An In atom (bonded to 6 O; 2.63 Å from the defect) at interstitial H (charge -1; as a hydroxyl; nearest metals Zn at 2.3 Å, Zn at 2.5 Å, In at 2.6 Å, In at 2.6 Å and Ga at 3.0 Å) in amorphous InGaZnO$_{4}$ quenched at 3 K/ps was studied in LAK on r2SCAN geometries (remark: such values missed their lab check, which had only other elements; a learned potential made the glass; it may ionize in a larger cell; metals trap two of the electrons, and in HSE06 such forms are almost never as stable as charge +1), where its nuclear quadrupole interaction constant C_Q(¹¹⁵In) equals 204 MHz.

Within r2SCAN+rVV10, the band of the bend of OH bonded to two Hf (the 3rd highest in wavenumber of 3 such; 2 modes per cell) at the reacting site after the step O-H* + SiMe3(NMe2) → O-SiMe3* + HNMe2 on hydroxylated monoclinic HfO$_{2}$(001) slab carrying 7.6 bridging OH groups per square nanometer (1.1 nm² cell) (remark: such values missed their lab check in r2SCAN+rVV10; the product may have lower forms) is found to have a harmonic vibrational frequency of the band's lowest mode of 700 1/cm and a harmonic wavenumber of the highest mode in the band of 717 1/cm.

Within HSE06-D3(BJ)//r2SCAN+rVV10, the reaction O-[C3H9Si]* + Ta(NMe2)5 → O-Ta(NMe2)4* + [C3H9Si]NMe2 (Ta(NMe2)5 = pentakis(dimethylamido)tantalum) at a full inhibitor layer of (dimethylamino)trimethylsilane (bound by SiMe3(NMe2) + H* → SiC3H9* + C2H7N; 0.7 per nm²) on methylated a-SiO$_{2}$ slab modeling SiOCH, bearing 2.8 Si-CH$_{3}$ groups and 1.4 OH groups per nm² (1.45 nm² cell) (remark: not checked against measurements; one patch of a glass that a learned potential made; the slab may have a lower form) is found to have a reaction energy from the separated reactants to the adsorbed products of -0.70 eV.

Within r2SCAN+rVV10, iPrOH adsorbed on Si(110), with one H on each top Si atom (coverage 0.80 per nm², intact) (remark: not checked against measurements) is found to have a ΔE$_{ads}$ (negative means binding) of -0.30 eV.